Task: estimate the r²SCAN result for Hf₇Pt₃ in #186.
Answer: Pt-site V_zz 45.0 ×10²¹ V/m² and η of the EFG at Pt 0.01

Task: estimate the r²SCAN result for PtCu₇Zn₄ in #2.
Answer: Pt-site V_zz 4.12 ×10²¹ V/m² and η of the EFG at Pt 0.95

Q: What does r²SCAN give for Ag₄AuAl in #65?
A: The Au-site V_zz is -10.2 ×10²¹ V/m², the η of the EFG at Au is 0.19, the magnitude of C_Q(Au) is 135 MHz and the highest pure quadrupole resonance frequency of gold is 68.1 MHz.

Q: What does r²SCAN give for Tb2Au2Sn in P4/mbm?
A: The Au-site V_zz is -12.9 ×10²¹ V/m², the η of the EFG at Au is 0.68, the magnitude of C_Q(Au) is 171 MHz and the highest pure quadrupole resonance frequency of gold is 91.7 MHz.

Task: estimate the r²SCAN result for SrIrAs in I41md.
Answer: Ir-site V_zz 19.2 ×10²¹ V/m² and η of the EFG at Ir 0.92

Task: estimate the r²SCAN result for ZrRuPtIn in #119.
Answer: Ru-site V_zz 1.20 ×10²¹ V/m²

Task: estimate the r²SCAN result for La₃Ir₂Ga₄ in #12.
Answer: Ir-site V_zz 38.2 ×10²¹ V/m², η of the EFG at Ir 0.60, magnitude of C_Q(Ir) 755 MHz and highest pure quadrupole resonance frequency of iridium 399 MHz

Q: What does r²SCAN give for SrNi₂Ir in #59?
A: The Ir-site V_zz is -12.7 ×10²¹ V/m², the η of the EFG at Ir is 0.46, the magnitude of C_Q(Ir) is 250 MHz and the highest pure quadrupole resonance frequency of iridium is 129 MHz.

Task: estimate the r²SCAN result for Ce3NiPt2InSn2 in Amm2.
Answer: Pt-site V_zz 43.6 ×10²¹ V/m² and η of the EFG at Pt 0.11

Q: What does r²SCAN give for Ni₂Cu₈Au in #12?
A: The Au-site V_zz is 2.77 ×10²¹ V/m² and the η of the EFG at Au is 0.89.

Q: What does r²SCAN give for LaY2Mg3Ir2Pt in Amm2?
A: The Ir-site V_zz is 17.2 ×10²¹ V/m², the η of the EFG at Ir is 0.92, the magnitude of C_Q(Ir) is 339 MHz, the highest pure quadrupole resonance frequency of iridium is 192 MHz, the Pt-site V_zz is 8.50 ×10²¹ V/m² and the η of the EFG at Pt is 0.34.

Task: estimate the r²SCAN result for Sr2PtCu in P21/m.
Answer: Pt-site V_zz 14.0 ×10²¹ V/m² and η of the EFG at Pt 0.44